Compound, System, Theory, Remark, Result
near-interface N_O plus H in an a-HfO₂/a-InGaZn₄O₇ stack, 2.7 Å into the amorphous InGaZn4O7 from interface 1, HISS, one site in one model; includes a wider rearrangement of the stack; an unsure charge correction; its depth differs with its charge; the passivant doesn't stay bonded at the defect; not checked against measurements, "H binding energy at fixed charge state q = +5 (free-atom reference, positive = bound) 4.76 eV; H binding energy at fixed charge state q = +4 (free-atom reference, positive = bound) 3.91 eV; H binding energy at fixed charge state q = +3 (free-atom reference, positive = bound) 1.89 eV"
Si dangling bond (backed by two Si and one O) with added H near the interface of SiO2 on Si0.75Ge0.25(001) strained to Si, 0.8 Å into the Si0.75Ge0.25 from interface 2, HISS, one site in one model; a lower structure may be missing; the same calculation in HSE06 missed its lab check, "H binding energy at fixed charge state q = 0 (free-atom reference, positive = bound) 3.39 eV; binding energy (BE) relative to gas-phase atomic H (EF − E_VBM = 0 in Si₀.₇₅Ge₀.₂₅, positive means bound) 2.97 eV; hydrogen binding energy referenced to the isolated atom (Fermi energy at the center of the Si₀.₇₅Ge₀.₂₅ bandgap, positive if favorable) 3.39 eV; energy released on binding a free H atom with the Fermi level at the bottom of the Si₀.₇₅Ge₀.₂₅ conduction band 3.39 eV"
"H-decorated regular C-C bond near the interface of SiO₂ on polar 4H-SiC faces, model 4", "1.1 Å into the 4H-SiC from interface 1, the Si face, (0001), of 4H-SiC against SiO2", HSE, one site in one model; the passivant doesn't stay bonded at the defect; not checked against measurements, "binding energy of H relative to the gas-phase atom (Fermi energy at the valence-band maximum of 4H-SiC, positive if favourable) 3.12 eV"
N dangling bond (backed by two Si) with added H near the interface of SiO2 on Si3N4 (model 2), 2.9 Å into the amorphous Si3N4 from interface 2, HSE, one site in one model; a lower structure may be missing; not checked against measurements, "H binding energy at fixed charge state q = 0 (free-atom reference, positive = bound) 5.16 eV; binding energy of H relative to a free H atom (positive if bound), Fermi level at the VBM of amorphous Si₃N₄ 5.16 eV; hydrogen binding energy (positive when bound, relative to the free atom) for a midgap Fermi level in amorphous Si₃N₄ 4.02 eV; binding energy Eb referenced to an isolated H atom, positive for a bound state, for the Fermi level at the conduction band minimum of amorphous Si₃N₄ 1.80 eV"